First-principles data

With HSE06, we obtain for Ni$_{3}$AuSn$_{2}$Sb (#8) (+2% biaxial strain in the (001) plane) a density of states within about 0.2 eV of the Fermi level of 0.343 states/eV per atom.
Calculations on dinickel boride (#140) (+1% uniaxial strain along [001]) with HSE06 yield a density of states within about 0.2 eV of the Fermi level of 0.360 states/eV per atom.
With PBEsol, we obtain for PtCo$_{3}$ (#221) (-2.4% biaxial strain in the (110) plane, other dimensions held) a density of states within about 0.2 eV of the Fermi level of 1.199 states/eV per atom, a mean Fermi velocity of 3.165 10⁵ m/s, a spin polarisation near the Fermi level of -55.55 %, a largest spin moment on one atom of 1.646 μB, a magnetocrystalline anisotropy (positive for an easy axis) of 0.113 meV/atom and a magnetocrystalline anisotropy per volume (positive for an easy axis) of 1.620 MJ/m³. When unstrained PtCo3 (hexagonal, P63/mmc) is measured, the magnetic anisotropy constant is 2.1 MJ/m³ (298 K).
With BEEF-vdW, we obtain for chromous sulfide (#194) (+2.4% biaxial strain in the (0001) plane) a density of states within about 0.2 eV of the Fermi level of 1.036 states/eV per atom, a mean Fermi velocity of 2.425 10⁵ m/s, a largest spin moment on one atom of 3.017 μB, a magnetocrystalline anisotropy (positive for an easy axis) of -0.008 meV/atom, a magnetocrystalline anisotropy per volume (positive for an easy axis) of -0.088 MJ/m³ and an orbital moment of the most magnetic element of -0.021 μB. As measured, unstrained CrS (C2/c) has an ordered moment of 3.4 μB (for Cr, 77 K).
With SCAN+rVV10, we obtain for Ni$_{2}$Cu$_{3}$ (#71) (+1% biaxial strain in the (100) plane) a density of states within about 0.2 eV of the Fermi level of 0.862 states/eV per atom and a largest spin moment on one atom of 0.445 μB.
Calculations on Cr$_{7}$Ge (#200) (+1% biaxial strain in the (111) plane) with HSE06 yield a density of states within about 0.2 eV of the Fermi level of 0.451 states/eV per atom, an energy relative to the unstrained cell of 2.305 meV/atom and a mean in-plane stress, positive in tension of 3.106 GPa.
With r2SCAN, we obtain for Sr$_{3}$RuO$_{6}$ (#12) (-1% uniaxial strain along [100]) a density of states within about 0.2 eV of the Fermi level of 0.437 states/eV per atom, a spin polarisation near the Fermi level of 100 %, a largest spin moment on one atom of 1.441 μB, an energy relative to the unstrained cell of 0.709 meV/atom and a uniaxial stress, positive in tension of -1.451 GPa.
Calculations on 1T'-TaTe2 (C2/m) (at 3 GPa) with LDA yield a density of states within about 0.2 eV of the Fermi level of 0.372 states/eV per atom.